First-principles data

At the SevenNet-l3i5 (machine-learned potential) level, a neutral In vacancy in GdPdIn (P31m) (27-atom cell, from the pure elements) shows a formation energy of 1.61 eV.
At the MACE-MPA-0 (machine-learned potential) level, the V_Y^× defect in La3Y2Sn3 (No. 193) (32-atom supercell, elemental reference states) shows a formation energy of 1.93 eV.